Calculated properties

When CdInSbTe (R3m) is calculated with hybrid DFT (HSE06), the calculated least direct gap is 0.82 eV and the calculated band gap with spin-orbit coupling is 0.55 eV.